DFT results

| compound | case | functional | remark | result |
|---|---|---|---|---|
| interstitial H near the a-Al2O3/a-InGa3Zn2O8 interface | 0.6 Å inside a-InGa3Zn2O8 from interface 1, coordinated by 1 O (q = +1) or 1 Zn (q = -1) | HISS | one site in one model; one charge is only metastable; the glass itself may hold the carrier; the same calculation in HSE06 missed its lab check | +1/-1 trap level above the valence band edge of amorphous InGa3Zn2O8 4.19 eV |
| near-interface Mg_Ga in an a-HfO2/a-InGa3Zn2O8 stack | distance from interface 1 into the amorphous InGa3Zn2O8: 2.9 Å | DFT-HSE06 | one site in one model; this method missed its lab check | +1/0 trap level above the valence band edge of amorphous InGa3Zn2O8 1.44 eV; 0/-1 trap level above the valence band edge of amorphous InGa3Zn2O8 1.51 eV |